Calculations on the recoil ejection of Si from the surface of Si(111) carrying a monolayer of OH, one on every top Si (kick along the outward normal to the Si atom, which has 4 Si-Si bonds to the surface and lies 2.92 Å below the highest atom, 1.15 nm² cell at 0 K) with r2SCAN molecular dynamics (remark: not checked against measurements) yield an outward kinetic energy left to the Si once it has escaped (estimated after a recoil of 13.62 eV) of 0.52 eV and an outward kinetic energy left to the Si once it has escaped (estimated after a recoil of 16.14 eV) of 4.37 eV.